Calculations on the (11-20) surface of LiBaAlF6 (P312) (5.1 Å film) with SCAN+rVV10 yield an EA of 1.33 eV.
Calculations on the (1 0 0) facet of orthorhombic BeCdSe2 (Pmn2_1) (9.7 Å thick film) with HSE06 yield an EA of 3.41 eV.